DFT results

Within r2SCAN on HSE06 geometries, an O–O defect pair (O$_{\mathrm{i}}$–O$_{\mathrm{i}}$) in monoclinic HfO$_2$ (charge -1, spin 1/2, about C1 symmetry, nucleus: Hf with 8 O at 2.05 to 2.33 Å, 2.16 Å from the atom with the most spin) (remark: this charge is never the stable one; the isotropic part lacks core polarization) is found to have a Hf-177 isotropic HFCC of -18.7 MHz and a ¹⁷⁷Hf anisotropic hyperfine parameter b (A∥ = a + 2b) of -0.60 MHz.